First-principles data

* Al (space group No. 225), brittle cleavage along a (111) sheet of Zn solutes occupying Al lattice sites, Zn areal density 3.63 nm⁻², i.e. 1 per 4 in-plane primitive cells, uncharged cell, interlayer spacing 2.30 Å at the cut: RPBE on rescaled r2SCAN geometries (remark: not checked against measurements) relaxed work of separation (both faces together) 1.438 J/m²